DFT results

Compound & Symmetry & System & Method & Remark & Result \\
\hline
trigonal TiSn2SiO8 & No. 156 & at 1 GPa & PBE+U & - & orientationally averaged effective hole mass (harmonic average) 3.040 m_e \\
cubic ZrPtGe & No. 216 & - & r²SCAN & - & orientationally averaged effective hole mass (harmonic average) 0.362 m_e; Hill shear modulus 66.33 GPa; Young's modulus (Voigt–Reuss–Hill average) 174.6 GPa; elastic modulus C11 225.1 GPa; elastic modulus C12 124.6 GPa \\
Sc3InN4 & R-3m & - & GGA-PBEsol & - & orientationally averaged effective hole mass (harmonic average) 0.387 m_e \\
tetragonal ordered Ba0.5Sr0.5HfO3 & No. 123 & - & GLLB-SC & doubtful & orientationally averaged effective hole mass (harmonic average) 1.495 m_e \\